formula  space group  case  functional  remark  result
SiI3CH2CHCH2(ads) → CH2CHCH2(ads) + SiI3(ads) on CoSi2(111) with Si termination  -  -  rev-vdW-DF2  this method missed its lab check  reaction barrier measured from the adsorbed reactant 1.17 eV; apparent activation energy relative to the gas-phase reactant 0.23 eV
ZrCpCl2 adsorbed on Si-terminated ZrSi2(021) (axes c < a < b)  -  -  r²SCAN+rVV10//rev-vdW-DF2  the same calculation in rev-vdW-DF2 missed its lab check  formation energy taking Zr(s), CH4(g), HCl(g) and H2(g) as the reference states -0.16 eV
reaction RhCl(PF3)2* + H* → Rh(PF3)2* + HCl* on the Al/Rh-terminated RhAl(110) surface  -  -  RPBE//rev-vdW-DF2  only an estimate, as no saddle converged  transition-state energy relative to the separately adsorbed reactants 0.60 eV
diamond-cubic Ge  Fd-3m  vacancy of Ge, net spin 1 μB at charge -3 and 0 μB at charge -4  HISS  this method missed its lab check  charge-state transition level (-3/-4) referenced to the VBM 0.94 eV; charge-state transition level (-3/-4) under the CBM 0.12 eV
Si0.5Ge0.5(100)-(2×1), with one H on each dimer atom  -  -  r²SCAN+rVV10  one random arrangement of the alloy; a thin slab's edges, which may be those of its other face  EV relative to E_vac -5.02 eV; conduction band minimum relative to the vacuum level -3.57 eV
anatase TiO2 with 1 Er for Ti and 1 interstitial H in 8 formula units  -  lowest arrangement found, stress-free, space group Cm, the ideal anatase cell's axes a ≤ b  r²SCAN+rVV10  not checked against measurements  unit-cell dimension a 3.774 angstrom; cell length b 3.815 angstrom; c-axis lattice constant 9.994 angstrom; V per formula unit 35.97 Å^3; max(abs(α − 90°), abs(β − 90°), abs(γ − 90°)) 0.3 °
single Cu-for-Pd substitution in the uppermost atomic plane of Pd(100)  -  -  rev-vdW-DF2  this method missed its lab check on pure metals  substitutional energy of Cu at the Pd site (μ_Cu and μ_Pd from the pure solids) -0.17 eV; solute segregation energy (zero at the corresponding site 3.9 Å deep, negative where this site is more stable) 0.08 eV
2H-aluminum nitride  -  N–N defect pair (N_{i}–N_{i}), lowest formation energy configuration for each q  DFT (r2SCAN)  not checked against measurements  lowest principal value of the elastic dipole tensor for q = +1, EF = E_VBM (positive = expansive) 15.7 eV; middle principal elastic dipole moment at charge +1, Fermi level at VBM (sign convention: positive expands the crystal) 18.7 eV; P1 in the +1 charge state for EF = Ev (elastic dipole principal values ordered P1 ≥ P2 ≥ P3, positive for dilatation of the crystal) 40.1 eV
α-alumina  -  P dopant on an Al site, total magnetic moment 1 μB for q = -3 and 0 μB for q = -4  DD-r²SCAN  one charge is never the lowest (negative U); an unsure charge correction; such values missed their lab check  E_rel (q = -3, from the q = -4 geometry) 1.89 eV; Huang–Rhys factor in charge state -3, starting from the geometry of charge state -4 45; effective mode energy in charge state -3, one-dimensional -3/-4 configuration coordinate 36 meV; E_rel (q = -4, from the q = -3 geometry) 2.13 eV; Huang–Rhys factor in charge state -4, starting from the geometry of charge state -3 46; effective mode energy in charge state -4, one-dimensional -3/-4 configuration coordinate 41 meV
one Br atom on free-standing monolayer h-BN with a single B vacancy  -  at the transition state for passing through  r²SCAN+rVV10  -  d⊥ from the sheet midplane 0.70 angstrom; net Bader charge of bromine 0.78 e; magnetic moment in the PAW sphere of Br 0.00 μB; shortest guest–sheet Br–N distance 1.82 angstrom; max. atomic displacement (sheet) 1.13 angstrom; strain energy of the sheet 1.43 eV
gas-phase reaction SiI3CH2CHCH2 → SiI2CHCHCH2 + HI  -  -  r²SCAN-D4//PBE0-D3(BJ)  not checked against measurements  reaction enthalpy ΔrH at T = 298 K 267.9 kJ mol⁻¹
non-crystalline SiO2 with 4.1 surface OH groups per square nanometer  -  reaction CH3O3S* + H2 → MeSO3H + H* at a full inhibitor layer of methanesulfonic acid (bound by MeSO3H + OH* → CH3SO3* + H2O; 3.4 per nm²), A = 1.45 nm² per cell  rev-vdW-DF2//r²SCAN+rVV10  r2SCAN+rVV10 missed its lab check on layers' densities and losses; one patch of a glass that a learned potential made; the slab has a lower form  Ea from the adsorbed state 1.73 eV; ETS relative to the separated reactants 1.63 eV; E(adsorbed products) − E(separated reactants) 0.47 eV; reaction energy between isolated reactants and isolated products 1.16 eV; byproduct desorption energy, E_des 0.68 eV
amorphous In-Ga mixed oxide with a molar In-to-Ga ratio of 1:1  -  In atom (bonded to 5 O at 2.06 to 2.15 Å), pristine, quenched model 1  LAK on r²SCAN geometries  such values missed their lab check, which had only other elements; a learned potential made the glass  ¹¹⁵In quadrupolar coupling constant C_Q 257 MHz
gas-phase dissociative electron attachment e⁻ + GaMe(nBu) → Ga(nBu) + CH3⁻  -  -  CCSD(T)//ωB97X-D3(BJ)  not checked against measurements  thermochemical threshold Eth(0 K) 1.37 eV
clean Mo(110)  -  reaction [CH3S]* + MoO2Cl2 → Cl* + [CH3S]MoO2Cl at a full inhibitor layer of methanethiol (bound by MeSH → CH3S* + ½ H2; 7.8 per nm²), less one molecule per cell,, A = 1.54 nm² per cell  optB88-vdW//r²SCAN+rVV10  not checked against measurements  reaction energy between isolated reactants and isolated products 0.54 eV
gas-phase reaction AlH2(EtCp) → AlH2 + EtCp  -  -  optB88-vdW//PBE0-D3(BJ)  not checked against measurements  reaction enthalpy ΔrH at T = 298 K 305.2 kJ mol⁻¹
amorphous InGaZnO4 (quenching rate = 3 K/ps) with one O atom replaced by F  -  O site with Ga–O = 1.82 Å, Zn–O = 1.91 Å and In–O = 2.07 Å before defect formation  HISS  a learned potential made the glass; not checked against measurements; one site in one model  energy change on filling the oxygen vacancy from ½F2 (charge 0 before and +1 after, Fermi level at the conduction band edge, negative if favourable) -3.95 eV; energy change on filling the oxygen vacancy from ½F2 (charge +2 before and +1 after, Fermi level at the conduction band edge, negative if favourable) -6.30 eV
tungsten disilicide  -  step edge parallel to [3-31] between (110) terraces, C11b structure, unreconstructed, one layer high, from the vicinal (2 1 -3) surface with terraces 3.4 Å wide  RPBE on rescaled PBEsol geometries  such dipoles came out smaller than the few measured ones  step-edge dipole p_step per unit cell along the step (positive if the work function drops) 0.007 D
gaseous MoCp(CO)2(NO)⁻  -  doublet, anion of: dicarbonyl(cyclopentadienyl)(nitrosyl)molybdenum  ωB97X-D3(BJ)  -  net Hirshfeld charge on the Mo atom 0.32 e; Hirshfeld fragment charge of Cp -0.34 e; Hirshfeld charge on each CO ligand -0.29 e; Hirshfeld charge on the nitrosyl ligand -0.39 e; unpaired spin population on molybdenum from Hirshfeld analysis -0.05; Hirshfeld spin population on the Cp ligand 0.04
N substituting for O at the 180° domain wall on (100) in ferroelectric orthorhombic (Pca2_1) ZrO2  -  with the tetragonal pattern reversed and the polar layers in register, charge -1, defect at (0.25, 0.25, 0.25) of the non-polar parent's cell, 4-fold O site, one defect per 51 Å² of wall, wall moving with oxygen crossing the cation plane  r²SCAN+rVV10  not checked against measurements  domain-wall motion barrier without the defect, for the same wall area 0.077 eV
gas-phase dissociation ZnH(NEtMe)⁺ → Zn(NEtMe) + H⁺  -  -  ωB97M-V//ωB97X-D3(BJ)  not checked against measurements  dissociation energy at 0 K 9.55 eV
gas-phase EI fragmentation pathway RhCl(CO)3 + e⁻ → [RhCl(CO)2]⁺ + CO + 2e⁻  -  -  B2GP-PLYP-D3(BJ)//ωB97X-D3(BJ)  not checked against measurements  thermochemical threshold Eth(0 K) 10.97 eV
bilayer of α-In2Se3 (fourfold side down) in AbBcA CbBaC stacking  -  stacking sequence read from the bottom up, capital letters denote anions  r²SCAN+rVV10  not checked against measurements; rough, as the gap is nearly or fully closed; a layer's own planes slip at some shifts, so it may keep its form only by symmetry  computed Eg 0.07 eV
polar orthorhombic hafnium oxide  No. 29  C dopant on an O site, charge -1, spin 1/2, on the O site with 4 Hf at a mean 2.18 Å, about C1 symmetry, nucleus: O with 4 Hf at 2.12 to 2.26 Å, 2.53 Å from the atom with the most spin  r²SCAN on HSE06 geometries  the electron may be partly the host's own; in a test radical the isotropic part was over 25% off the all-electron value  isotropic ¹⁷O hyperfine constant A_iso -36.5 MHz; ¹⁷O dipolar hyperfine coupling T (A∥ = a_iso + 2T) -10.7 MHz